crystal; system; method; remark; length of the F–W bond [Å]; vertical position with respect to the top non-H surface atom prior to adsorption [Å]
4H-SiC(0001) surface with one OH bonded to each topmost Si atom; "F atom (in F5W; bonded to W) of the adsorbed product of the step O-H* + WF6 → O-WF5* + HF, adsorbed at an areal density of 1.02/nm²"; r2SCAN+rVV10; "an idealized termination; the product may have lower forms"; 1.86; 3.8